DFT results

With BEEF-vdW on rev-vdW-DF2 geometries, we obtain for an ordered monolayer of the sulfonic acid C10H5F17O3S (R-SO3H → RSO3* + ½ H2, R = 1H,1H,2H,2H-perfluorodecyl) on bare (110)-oriented RuAl surface (molecules packed at 2.28 per nm², 2 to a cell) (remark: this kind of calculation missed its lab check; r2SCAN+rVV10's magnetism here may be an artefact; such changes were mostly too negative) a work function shift ΔΦ on coating of -0.19 eV. Calculations on an ordered monolayer of the carboxylic acid C3H6O2 (R-COOH → RCOO* + ½ H2, R = ethyl) on (110) face of bare tungsten (molecules packed at 3.54 per nm², 1 to a cell) with BEEF-vdW on rev-vdW-DF2 geometries (remark: this kind of calculation missed its lab check; such changes were mostly too negative; a carboxylate has bent over, and binds through its carbon too) yield a work function shift ΔΦ on coating of -0.98 eV. Calculations on an ordered monolayer of the sulfonic acid C4H10O3S (R-SO3H → RSO3* + H*, R = butyl, H* on a surface anion) on bare (100)-oriented MgO surface (molecules packed at 3.79 per nm², 1 to a cell) with r²SCAN+rVV10 on rev-vdW-DF2 geometries (remark: this kind of calculation missed its lab check; such changes were mostly too negative) yield a coating-induced vacuum level shift without band bending of 2.01 eV. Calculations on an ordered monolayer of the amine C10H6F17N (R-NH2 → RNH2*, R = 1H,1H,2H,2H-perfluorodecyl) on bare (100)-oriented TiN surface (molecules packed at 3.74 per nm², 2 to a cell) with r²SCAN+rVV10 on rev-vdW-DF2 geometries (remark: this kind of calculation missed its lab check; such changes were mostly too negative) yield a work function shift ΔΦ on coating of -0.31 eV. With r²SCAN+rVV10 on rev-vdW-DF2 geometries, we obtain for an ordered monolayer of the thiol C12H26S (R-SH → RS* + H*, R = dodecyl, H* on a surface anion) on hexagonal La₂O₃, clean (0001) surface (molecules packed at 4.99 per nm², 2 to a cell) (remark: this kind of calculation missed its lab check; such changes were mostly too negative; includes a rearrangement of the surface) a coating-induced vacuum level shift without band bending of -0.19 eV. With r²SCAN+rVV10 on rev-vdW-DF2 geometries, we obtain for an ordered monolayer of the phosphonic acid C6H2F5O3P (R-PO(OH)2 → RPO3H* + H*, R = pentafluorophenyl, H* on a surface anion) on unpassivated (101̄0) face of wurtzite ZnO (molecules packed at 2.39 per nm², 2 to a cell) (remark: this kind of calculation missed its lab check; such changes were mostly too negative; protons moved, so the layer isn't quite the equation's product) a coating-induced vacuum level shift without band bending of 1.01 eV. With BEEF-vdW on rev-vdW-DF2 geometries, we obtain for an ordered monolayer of the phosphonic acid C12H11O3P (R-PO(OH)2 → RPO3H* + ½ H2, R = biphenyl-4-yl) on (111) face of bare platinum (molecules packed at 5 per nm², 2 to a cell) (remark: this kind of calculation missed its lab check; such changes were mostly too negative; includes a rearrangement of the surface) a work function shift ΔΦ on coating of -2.54 eV. With r²SCAN+rVV10 on rev-vdW-DF2 geometries, we obtain for an ordered monolayer of the thiol C7H8S (R-SH → RS* + H*, R = benzyl, H* on a surface anion) on unpassivated (110) face of rutile-structured SnO₂ (molecules packed at 3.11 per nm², 2 to a cell) (remark: this kind of calculation missed its lab check; sensitive to the slab's thickness; such changes were mostly too negative) a coating-induced vacuum level shift without band bending of -1.31 eV. Calculations on an ordered monolayer of the carboxylic acid C19H38O2 (R-COOH → RCOO* + H*, R = octadecyl, H* on a surface anion) on bare tetragonal SrTiO3(001), TiO2-ended (molecules packed at 3.3 per nm², 1 to a cell) with BEEF-vdW on rev-vdW-DF2 geometries (remark: this kind of calculation missed its lab check; such changes were mostly too negative) yield a coating-induced vacuum level shift without band bending of -0.89 eV. With optB88-vdW on rev-vdW-DF2 geometries, we obtain for an ordered monolayer of the phosphonic acid C2H7O3P (R-PO(OH)2 → RPO3H* + ½ H2, R = ethyl) on bare Rh(111) (3.22 molecules per nm², 1 per cell) (remark: this kind of calculation missed its lab check; such changes were mostly too negative; noisy by about 0.05 eV) a work function shift ΔΦ on coating of -1.45 eV. With BEEF-vdW on rev-vdW-DF2 geometries, we obtain for an ordered monolayer of the carboxylic acid C12H22O2 (R-COOH → RCOO* + ½ H2, R = undec-10-enyl) on (0001) face of bare cobalt (molecules packed at 4.76 per nm², 1 to a cell) (remark: this kind of calculation missed its lab check; such changes were mostly too negative) a work function shift ΔΦ on coating of -1.03 eV. With rev-vdW-DF2, we obtain for an ordered monolayer of the phosphonic acid C11H23O3P (R-PO(OH)2 → RPO3H* + H*, R = undec-10-enyl, H* on a surface anion) on bare (101̄0)-oriented AlN surface (molecules packed at 3.24 per nm², 1 to a cell) (remark: this kind of calculation missed its lab check; such changes were mostly too negative; protons moved, so the layer isn't quite the equation's product) a coating-induced vacuum level shift without band bending of 0.91 eV. With optB88-vdW on rev-vdW-DF2 geometries, we obtain for an ordered monolayer of the thiol C4H10S (R-SH → RS* + ½ H2, R = butyl) on (111) face of bare aluminum (molecules packed at 4.15 per nm², 2 to a cell) (remark: this kind of calculation missed its lab check; such changes were mostly too negative; noisy by about 0.05 eV; a thicker slab binds a little more weakly) a work function shift ΔΦ on coating of -0.79 eV. Calculations on an ordered monolayer of the carboxylic acid C8H8O2 (R-COOH → RCOO* + ½ H2, R = benzyl) on (111) face of bare iridium (molecules packed at 3.93 per nm², 2 to a cell) with rev-vdW-DF2 (remark: this kind of calculation missed its lab check; such changes were mostly too negative) yield a work function shift ΔΦ on coating of -1.82 eV. With BEEF-vdW on rev-vdW-DF2 geometries, we obtain for an ordered monolayer of the phosphonic acid C12H27O3P (R-PO(OH)2 → RPO3H* + ½ H2, R = dodecyl) on bare Nb(110) (5.21 molecules per nm², 2 per cell) (remark: this kind of calculation missed its lab check; such changes were mostly too negative) a work function shift ΔΦ on coating of -2.27 eV. With rev-vdW-DF2, we obtain for an ordered monolayer of the phosphonic acid C6H7O3P (R-PO(OH)2 → RPO3H* + ½ H2, R = phenyl) on bare CoSi2(111), ending in a Si-Co-Si trilayer (molecules packed at 4.1 per nm², 2 to a cell) (remark: this kind of calculation missed its lab check; such changes were mostly too negative; a proton has passed between the heads, so the equation gives their average form; includes a rearrangement of the surface) a work function shift ΔΦ on coating of -2.79 eV.